First-principles data

[PBEsol with ACBN0's U's] Mn4H7 in P63/mmc (remark: with no U on a p shell): DFT+U band gap with Hubbard U values from ACBN0 = 2.57 eV